Computed values

We ran DFT (PBEsol) on Ag9Ga2Sn (space group P-3m1, no. 164) and found that its formation energy is -0.02 eV/atom.

When Bi3Hf6SbW6 (space group R3, no. 146) is calculated with AM05 (remark: doubtful: it includes the strain energy of another functional's geometry), the formation energy is 0.25 eV/atom.

We ran DFT (PBE) on Al2NP (space group P-4m2, no. 115) and found that its formation energy is -0.77 eV/atom.

We ran DFT (PBE) on C3Hf2N2NbTi2 (space group Imm2, no. 44) (remark: doubtful: it includes the strain energy of another functional's geometry) and found that its formation energy is -1.18 eV/atom.